orthorhombic SbSeI (No. 62), +1% [100] uniaxial strain / r2SCAN+D3(BJ) / calculated smallest direct gap: 1.653 eV
Ga3AlP3As (P3m1) / hybrid DFT (HSE06) / calculated smallest direct gap: 1.816 eV
tetragonal Ge₅HfN₈ (No. 82) / HSE06@PBE / calculated smallest direct gap: 2.965 eV
orthorhombic CSi₂O₆ (No. 21), at p = 2 GPa / DFT (r2SCAN) / calculated smallest direct gap: 6.784 eV
2H-CuAlO₂ (No. 194) / DFT (PBEsol) / calculated smallest direct gap: 2.540 eV
orthorhombic Mg₂ZnO₃ (No. 47), at p = 6 GPa / GW (G0W0@PBE) / calculated smallest direct gap: 4.908 eV
monoclinic Ca₃WO₆ (No. 14), +1.6% biaxial strain in (001), no Poisson relaxation / DFT (PBE) / calculated smallest direct gap: 3.293 eV
Zn4SSe3 (Cm) / PBE0@PBE / calculated smallest direct gap: 3.003 eV